DFT results

Crystal  Symmetry  System  Functional  Remark  Result
4-layer stack of BN in Ab Ca Ab Ba stacking  -  sites lettered from the bottom, anions in capitals  optB86b-vdW  not checked against measurements  mean electrostatic potential at the atomic positions in layer 2 referenced to that in layer 1 (bottom layer counted first) -112.6 mV; mean electrostatic potential at the atomic positions in layer 3 referenced to that in layer 2 (bottom layer counted first) 138.4 mV; mean electrostatic potential at the atomic positions in layer 4 referenced to that in layer 3 (bottom layer counted first) -19.0 mV
NH2/NH-terminated β-Si3N4(0001) (6.0 and 6.0 nm⁻², respectively)  -  reaction N-SiH2Cl* + NH2 → N-SiHCl* + NH3 (hydrogen abstraction by a radical; following N-H* + SiH2Cl2 → N-SiH2Cl* + HCl; the grafted Si is bonded to one NH of the surface), 1.50 nm² cell  RPBE//r2SCAN+rVV10  not checked against measurements  Ea (from the adsorbed state) 0.03 eV; relative energy of the TS (separated reactants = 0) 0.01 eV; transition-state energy relative to the adsorbed products 0.98 eV; largest energy rise from any state to any later state along the reaction coordinate, including product desorption 0.03 eV
isolated neutral Zn–As atom pair  -  lowest electronic state found, spin-unrestricted  scalar-relativistic r2SCAN  -  excess of α over β electrons at an interatomic distance of 1.2 Å 1; excess of α over β electrons at an interatomic distance of 1.3 Å 1; excess of α over β electrons at an interatomic distance of 1.4 Å 1; excess of α over β electrons at an interatomic distance of 1.5 Å 1; excess of α over β electrons at an interatomic distance of 1.6 Å 1; excess of α over β electrons at an interatomic distance of 1.8 Å 1
monoclinic InGaZnO4  No. 10  F_i-F_i, Ga and Zn ordered in rows, charge -2, on the O site with 2 Ga at 1.90 Å and 2 Zn at 1.99 to 2.34 Å, atom: F with 1 Ga at 1.87 Å, 2 Zn at 1.99 to 2.18 Å and 2 O at 2.37 to 2.42 Å, part of the defect  r2SCAN ΔSCF  such values missed their lab check, which had only other elements  F 1s core-level shift with respect to F_O in the +1 charge state -2.09 eV; initial-state term of ΔEB(F 1s) (reference: F on the O site, defect charge +1) -2.51 eV; final-state contribution to the F 1s core-level shift relative to F on the O site in charge state +1 0.42 eV
amorphous oxide with a metal composition of In:Ga:Zn = 5:1:3  -  O atom (bonded to 2 In and 2 Zn; 3.07 Å from the defect) at an O vacancy (charge 0; the missing O was bonded to 3 In; nearest metals In at 2.0 Å, Zn at 2.2 Å, In at 2.4 Å, In at 2.5 Å and In at 2.9 Å)  HSE06 on r2SCAN geometries  such values missed their lab check; a learned potential made the glass; the structure isn't a minimum in HSE06; it may ionize in a larger cell  ¹⁷O quadrupole coupling C_Q (eQV_zz/h) 2.74 MHz
otherwise hydrogen-covered germanium (110) face  -  band of the bend of GeH bonded to three Ge (4 modes per cell) at the reacting site after the step GeH4(g) → GeH3* + H* (at two bonded surface atoms (bare Ge and bare Ge)), 1.4 nm² cell  rev-vdW-DF2  not checked against measurements; the product may have lower forms  infrared intensity I⊥ (per cell, field perpendicular to the surface plane) 3.1 km/mol
orthorhombic La4Al5Br2  No. 65  r2SCAN structure, axes c < a < b  r2SCAN+SOC + Boltzmann transport with a constant mean free path  the same calculation in r2SCAN missed its lab check; so anisotropic that a polycrystal's value can lie far from the mean  apparent carrier concentration from the magnitude of the mean Hall coefficient at 295 K 0.806 ×10²² cm⁻³; Hall mobility at 295 K divided by the mean free path in nm 1.58 cm² V⁻¹ s⁻¹
aqueous half-reaction [MoOF4(OH)]⁻ + e⁻ ⇌ [MoOF4(OH)]²⁻  -  -  r2SCAN-D4/SMD//B3LYP-D4 with no outer waters and a literature proton hydration energy  the same calculation in ωB97M-V/SMD missed its lab check; the method's mean absolute error on like measurements is 0.26 V  standard half-cell reduction potential versus SHE -0.21 V
the gas-phase reaction BH2(OMe) → BH3 + HCHO  -  -  ωB97M-V  -  magnitude of the imaginary frequency at the transition state 322 cm⁻¹; internuclear distance of the partially broken C-H bond in the activated complex 2.175 Å; internuclear distance of the partially broken B-O bond in the activated complex 1.878 Å; interatomic distance between boron and hydrogen in the transition state, for the bond that forms 1.213 Å
bixbyite In2O3  No. 206  Se_O center, charge 0, atom: In with 5 O at 2.08 to 2.24 Å and 1 Se at 2.49 Å, 2.5 Å from the defect  HSE06 ΔSCF on r2SCAN geometries  such values missed their lab check, which had only other elements  In 3d binding energy shift with respect to the corresponding site in the pristine bulk 0.12 eV; In 3d XPS chemical shift vs. the mean of all indium sites in the defect-free crystal 0.08 eV
2H-phase MoSe2 (P63/mmc) with 2% Nb-for-Mo substitution (dopant concentration 3.2×10²⁰ cm⁻³)  -  bulk layered crystal, periodic array of neutral dopants, at the undoped r2SCAN+rVV10 lattice, no spin-orbit coupling  TASK on r2SCAN+rVV10 geometries  not checked against measurements  depth of the Fermi level below the VBM (pristine host, same hole density, compensating jellium) 0.190 eV
second intermediate in the aqueous cleavage of the Si-N bond of Si(OSiH3)3-NHSiH3 (a cluster model of silicon oxynitride) by HF  -  3 further explicit waters, etchant at 1 mol/L, associative path; at this point: adduct  B3LYP-D4/C-PCM  -  internuclear distance of the scissile Si–N bond to the leaving group 1.951 Å; silicon–fluorine distance in the new bond 1.725 Å; ∠(new ligand–central atom–leaving group) 178 °
gas-phase reaction BCl(OiPr)2 → B(OiPr)2 + Cl  -  -  r2SCAN-D4//PBE0-D3(BJ)  not checked against measurements  bond strength as the dissociation enthalpy at T = 298 K 501.9 kJ/mol
bcc-Mo Σ17(530)[001] STGB (solute: H)  -  interstitial, 1.15 solute atoms per nm²  r2SCAN  -  shortest H-Mo contact 1.96 Å; Bader charge of the H solute -0.49 e; additional expansion perpendicular to the boundary plane vs. the clean boundary 0.02 Å
perovskite (SrTiO3)_4 containing 1 substitutional Hf at Ti positions  -  (001) film at -3% biaxial strain, space group P4, pseudocubic axes a ≤ b  r2SCAN+rVV10  not checked against measurements; for one orientation of the dopants; the cell is polar, so this may be a frozen ferroelectric's response; omits the quantum motion that keeps real SrTiO3 non-polar; includes local shifts around the defects  ionic dipole moment per unit volume from formal charges 13.1 μC cm⁻²
reaction SiH(OSiH3)2-SiH3 + OH⁻ (Si-Si cleavage, aqueous, Si native oxide cluster model)  -  3 further explicit waters, etchant at 1 mol/L, associative path  PBE0-D3(BJ)/SMD//B3LYP-D4  this method missed its lab check; rough, as its top isn't a saddle  overall free-energy barrier ΔG‡ (25 °C, largest climb from the reactants or any earlier minimum) 42.2 kJ/mol; log10(k_Eyring/s⁻¹) per bond at 25 °C with 1 mol/L etchant 5.4